Gd₃PdAl₅ [P-62m] by PBE -> density 6.20 g/cm³, energy above competing phases 12 meV/atom, cohesive energy 4.17 eV/atom, states at Fermi level 0.37 per eV per atom